[r²SCAN] SrAu₂In₂ (Pnma), (101)-oriented surface: specific surface energy = 0.8 J m-2
[r²SCAN] SrPd2Zn3 (P6/mmm), (11-21) surface: E_vac − EF = 3.4 eV